AlGaSb₂ (Pmc2₁, no. 26); PET-MAD-S 1.6+D3(BJ) (machine-learned potential); B0 52 GPa
Sn₆PtPdSr₂ (Amm2, no. 38); PET-MAD-S 1.6 (machine-learned potential); transverse acoustic velocity vT in polycrystalline form 1.525 km/s; Debye characteristic temperature from elastic data 172.0 K
BaTe₃ (C2/m, no. 12); PBEsol; heat of formation -0.8 eV atom⁻¹
ZrO2 (P42/nmc), -2% biaxial strain in the (100) plane; PBEsol; calculated E_gap 3.8 eV; vs expt.: unstrained ZrO2 (tetragonal, P42/nmc): band gap = 5.8 eV
chalcopyrite AlAgTe₂; B1WC; calculated minimum direct energy gap 2.012 eV; vs expt.: band gap = 2.27 eV (chalcopyrite, 300 K)
HfAg₂Cs₂S₄ (C222, no. 21); MACE-MPA-0 (machine-learned potential); cell volume per atom 31 Å³/atom
TiMo2S4Se2 (P-3m1); r2SCAN+rVV10; B0 44 GPa
TeSe₂ (C2, no. 5); rev-vdW-DF2; calculated minimum direct energy gap 0.300 eV
δ-Pd2Al3 (P-3m1), at 4.5 GPa; r2SCAN+SOC; electronic DOS in a window of about ±0.2 eV centered on the Fermi energy 0.210 states/eV per atom
CoMo₂P (Amm2, no. 38); HSE06 (remark: doubtful: it includes the strain energy of another functional's geometry); heat of formation -0.1 eV atom⁻¹
TiSi2C3 (P63mc); DD-r2SCANH; calculated E_gap 1.9 eV
Ag2Al2Se3S (C2); PET-OMAD-S (machine-learned potential); G_VRH 16.23 GPa; E_Hill 43.38 GPa; maximum zone-centre vibrational frequency of the computational cell 408.3 1/cm; enthalpy of mixing ΔH_mix from the I4̄2d end members AgAlSe₂ and AgAlS₂ 1.963 meV atom⁻¹; Poisson's ratio νH in the Hill approximation 0.336; longitudinal wave speed cL in a polycrystal 3.686 km/s
CsScBiH (P3m1); r²SCAN; heat of formation -0.5 eV atom⁻¹
CaO₂ (C2/c, no. 15), +2% strain applied along the [010] axis; DD-RSH-CAM; calculated minimum direct energy gap 7.982 eV
Al₃CuTi₂ (Cmmm, no. 65); HSE06; lowest q = 0 optical phonon frequency ν_opt (minus sign if imaginary) 133.0 1/cm
CaAu (Cmcm, no. 63); HSE06 (remark: doubtful); ⟨vF⟩ 5.277 10⁵ m/s